First-principles data

We ran PBEsol+D3 on Si3P4 (P31c) (remark: doubtful: it includes the strain energy of another functional's geometry) and found that its formation energy from the elements is 0.0 eV/atom.
We ran GW (G0W0 from PBE) on tungstia (Pm3̄m) and found that its calculated minimum direct band gap is 2.329 eV. In experiments on WO3 (P21/c), the smallest direct gap is 3.5 eV (direct optical gap, photoelectrochemical).
When rock-salt CaTe (Fm-3m) is calculated with DFT (PBE), the effective mass of electrons is 0.36 m_e.
We ran DFT (PBEsol) on Ag₂Hg (P6/mmm) (remark: doubtful) and found that its mean magnitude of the group velocity on the Fermi surface is 10.55 10⁵ m/s.
When ordered Ge₀.₅₆₂₅Si₀.₄₃₇₅ (P3m1) (+0.5% biaxial strain parallel to (101̄0)) is calculated with Tersoff (force field), the mean atomic volume is 22 Å^3/atom.
We ran DFT (r2SCAN) on K2PdCl4 (P4/mmm) (+0.75% biaxial strain in the (001) plane) and found that its strain along the (001) plane normal is -0.477 %.
We ran SevenNet-0 (machine-learned potential) on cubic potassium hexabromostannate(IV) (Fm3̄m) and found that its mean atomic volume is 35 Å^3/atom.
We ran PBE+D3 on InGaO₃ (Cm) (ε_[010] = -1.5%, uniaxial) (remark: doubtful) and found that its direction-averaged hole mass m_h (harmonic mean) is 2.389 m_e.
When MgTiAgTl (F4̄3m) is calculated with DFT (PBE), the lowest zone-center optical phonon frequency (negative if imaginary) is 84.33 1/cm.
When Pt₂CuAl (P4/mmm) (ε = +3.6% along [001], all other strain components zero) is calculated with DFT (PBE) (remark: doubtful), the mean magnitude of the group velocity on the Fermi surface is 5.431 10⁵ m/s.
When Ga2PSb (R3m) (-3% biaxial strain in the (0001) plane, other dimensions held) is calculated with revTPSS, the near-Fermi-level density of states (DOS, window half-width ≈ 0.2 eV) is 0.037 states/eV per atom, the strain energy per atom is 21.93 meV/atom and the half-trace of the in-plane stress tensor (compression negative) is -5.110 GPa.
We ran DFT (PBE) on BeTiCTe (I2₁2₁2₁) and found that its near-Fermi-level density of states (DOS, window half-width ≈ 0.2 eV) is 0.574 states/eV per atom.
When Si₅CGe₄ (R3m) (ε_[11̄00] = +2%, uniaxial) is calculated with DFT (r2SCAN), the mean atomic volume is 19 Å^3/atom.
When Sn₂GeSeTe₂ (P3m1) is calculated with PBEsol0 (remark: doubtful: the step to a band edge, which was taken from another method's bands, may not hold here), the calculated energy gap is 0.8 eV.
We ran DFT (PBEsol) on MgCd₂ZnS₄ (P3m1) and found that its total (electronic + ionic) dielectric constant is 9.
When TiCrO3 (R32) (+3% biaxial strain in the (0001) plane, other dimensions held) is calculated with DFT (PBE) (remark: doubtful), the near-Fermi-level density of states (DOS, window half-width ≈ 0.2 eV) is 0.332 states/eV per atom and the spin polarization near the Fermi level is -60.83 %.